DFT results

CrW₂NbN₂ (P4mm) was studied in SevenNet-l3i5 (machine-learned potential), where its volume per atom equals 12.0 Å^3/atom.

The (100) surface of Ir₂CaSiGe (I4mm) (d_slab = 4.1 Å) was studied in v2-sregTM, where its work function Φ equals 4.41 eV.

AlZn₂Cu (I4/mmm) was studied in PET-OMAD-S (machine-learned potential), where its volume per atom equals 13.5 Å^3/atom.

The (10-11) surface of ilmenite-type ZnTiO3 (R-3) (4.2 Å film) was studied in PBEsol, where its electron affinity χ equals 3.44 eV.